K3Y2LuTe6 (space group C2/m) by WC → theoretical band gap E_g 1.26 eV
ZnAl₂SiP₄ (space group No. 121) by r²SCAN+SOC → volume 19.7 Å³/atom
ScInZn₂Rh₂O₈ (space group No. 12) by hybrid DFT (HSE06) → theoretical band gap E_g 2.60 eV
CuIn2 (space group Fm-3m) by DFT (r2SCAN) (remark: without LO-TO splitting) → highest phonon wavenumber at q = 0 (without LO–TO splitting) 154 cm-1